Formula  Space group  System  Theory  Remark  Result
Fe/W(110) (single adatom)  -  -  r2SCAN+rVV10  -  minimum adatom–W distance in the ground-state adsorption geometry 2.45 angstrom; height above the topmost atom of the clean surface at the most stable adsorption site 1.84 angstrom; q_Bader at the most stable adsorption site -0.03 e; unsigned Hirshfeld spin moment of the adatom in its ground-state adsorption site 2.91 μB
c-diindium trioxide  -  Ti_In-O_i complex, -1 charge state, on the indium site with 6 oxygen neighbors between 2.13 and 2.23 Å  r2SCAN  -  Bader atomic charge at a single O site (distance to defect centre: 3.0 Å) -1.29 e; Bader atomic charge at a single In site (distance to defect centre: 3.0 Å) 1.95 e; Bader atomic charge at a single O site (distance to defect centre: 3.2 Å) -1.28 e; Bader atomic charge at a single In site (distance to defect centre: 3.2 Å) 1.93 e; average net Bader charge of 2 oxygen atoms at a distance of 3.4 Å from the defect centre -1.27 e; average net Bader charge of 2 oxygen atoms at a distance of 3.5 Å from the defect centre -1.27 e
Hf(NMe2)4 adsorbed on amorphous Ta2O5 with 4.7 OH per nm²  -  adsorbed as the whole molecule, 0.79 per square nanometre  RPBE-D3//r2SCAN+rVV10  not checked against measurements; one small patch, and a learned potential made the glass; the surface is metastable, as it has a lower form; at best metastable, as a reacted form is lower in r2SCAN+rVV10  E_slab+ads − E_slab − E_ads,free -1.91 eV
hexagonal lanthanum sesquioxide  P-3m1, no. 164  point defect Ge_La, net charge -3 e  r2SCAN  such values missed their lab check, which had only other elements  ΔE_B(La 3d) relative to the perfect crystal (initial state, mean of 2 atoms 3.5 Å from the defect centre) -0.03 eV; initial-state ΔE_B(La 3d) w.r.t. perfect crystal (one atom at r = 3.6 Å from defect center, 4th highest value of 4 site types at this r) -0.56 eV; La 3d E_B(defective) − E_B(pristine), initial state only, single atom, 3rd highest value of 4 kinds of site at 3.6 Å from the defect centre -0.46 eV; lanthanum 3d initial-state chemical shift in binding energy, referenced to the perfect lattice, for the atom with the 2nd highest value among 4 distinct kinds lying 3.6 Å from the centre of the defect -0.23 eV; initial-state ΔE_B(La 3d), defective minus perfect crystal, for a single atom 3.6 Å from the defect centre (highest signed value of 4 site types there) 0.00 eV; La 3d binding energy shift relative to defect-free bulk in the initial-state approximation (single atom 4.0 Å from the defect centre) -0.04 eV
single Mo adatom on one layer of pseudomorphic Ir on Cu(111)  -  -  PBEsol  not checked against measurements; the added element's arrangement is assumed  energy barrier for the exchange mechanism with a surface atom 1.132 eV
Y-substituted GaAs (F-43m, 3.12% Y occupancy on the Ga site, 6.9×10²⁰ cm⁻³)  -  neutral dopants on a regular lattice, r2SCAN cell of the dopant-free crystal, SOC off  TASK on r2SCAN geometries  not checked against measurements  conduction valley offset ΔE_L from the band edge (undoped host) 0.337 eV; doping-induced shift of the L valley relative to the conduction band edge 0.015 eV
amorphous Ga-Zn oxide (Ga:Zn = 1:5)  -  O atom (of a hydroxyl; neighbours Ga at 1.86 Å (which has 4 O), Zn at 2.05 Å (4 O); H at 0.983 Å; 0.98 Å from the defect) at interstitial H (charge -1; as a hydroxyl; nearest metals Ga at 2.4 Å, Zn at 2.4 Å, Zn at 2.8 Å, Zn at 3.0 Å and Zn at 3.1 Å)  r2SCAN ΔSCF  a learned potential made the glass; metals trap two of the electrons, and in HSE06 such forms are almost never as stable as charge +1; includes a lasting rearrangement of the glass; without the cell's charged background, about 0.2 eV higher per unit of positive charge  core-electron binding energy shift ΔCEBE of O 1s from the O mean in the defect-free film 1.44 eV
monoclinic gallium sesquioxide  -  point defect Mo_Ga, charge +2, spin 1/2, on the Ga site with 6 O at a mean 2.00 Å, about Cs symmetry, nucleus: O with 3 Ga at 1.91 to 2.11 Å and 1 Mo at 2.09 Å, 2.09 Å from the atom with the most spin, mean of 2 alike  HSE06  -  smallest-magnitude principal value of the ¹⁷O hyperfine tensor 3.07 MHz; ¹⁷O HFC principal value A_ii (second largest in magnitude) 3.78 MHz; principal component of A(¹⁷O) with the largest absolute value -6.94 MHz; core-polarization contribution to the ¹⁷O isotropic hyperfine coupling constant 1.47 MHz
amorphous Si2N2O with 1.7 NH2, 3.4 OH and 3.4 NH per nm²  -  etch step (*O)Si(OH)3 + H2O(g) → *OH + Si(OH)4(g) (H2O breaking the last Si-O back bond; once the site has reacted with 2 H2O), at the Si that starts bonded to O at 1.62, O at 1.63, O at 1.63 and O at 1.68 Å, whose 1.68 Å bond breaks, 1.18 nm² cell  HSE06-D3(BJ)//r2SCAN+rVV10  r2SCAN+rVV10 missed its lab check on barriers; a higher saddle may lie on the way; its edge-sharing tetrahedra may be unusually reactive; one patch of a glass that a learned potential made; one site of one small amorphous model; the surface is metastable, as it has a lower form  barrier height ΔE‡ above the adsorbed pre-reaction complex 1.40 eV; ΔE_TS vs. isolated reactants 0.76 eV
amorphous In-Ga-Zn-O (In:Ga:Zn = 1:3:6)  -  Ga atom (with a share of the trapped electrons; neighbours O at 1.89, 1.92 and 1.96 Å; nearest metal Zn at 2.56 Å; 1.62 Å from the defect) at an O vacancy (charge 0; the missing O was bonded to 1 Ga and 2 Zn; nearest metals Zn at 1.3 Å, Ga at 1.6 Å, Ga at 2.8 Å, Zn at 2.9 Å and Zn at 3.4 Å)  r2SCAN ΔSCF  not checked against measurements; a learned potential made the glass  core-electron binding energy shift ΔCEBE of Ga 2p from the Ga mean in the defect-free film -0.52 eV
wurtzite-type AlN containing O at 6.25% of anion sites and charge-balancing cation vacancies at 2.08% of cation sites  -  (0001) film at +2% biaxial strain, Al47N45O3 cell, uniform polarization reversal through the layered hexagonal structure  r2SCAN  the same calculation in r2SCAN+rVV10 missed its lab check; real films switch at far lower fields  forward intrinsic coercive field (maximum-slope estimate from the switching path) 29.4 MV/cm; homogeneous-switching coercive field from the path's steepest slope, backward 29.4 MV/cm
monoclinic hafnium(IV) oxide  P21/c, no. 14  N_O-V_O complex, 3-fold Hf-coordinated O site (mean distance 2.08 Å) and 3-fold Hf-coordinated O site (mean distance 2.08 Å), total magnetic moment 0 μB for q = +3 and 1 μB for q = +2, metastable configuration for q = +2  HSE06  one charge is never the lowest (negative U); the host also self-traps holes; such values missed their lab check  FWHM at 0 K of the luminescence from hole capture by a centre of charge +2 0.51 eV